Computed values

* β-SeO2 [Pmc21]: HSE06+D3 calculated electronic band gap 5.30 eV